compound	symmetry	method	remark	E_rel (reference: Pmm2 ordering, 38% unlike pairs) [meV per atom]
ordered In0.625Ga0.375As	Pm	optB88-vdW	doubtful: it includes the strain energy of another functional's geometry	3.112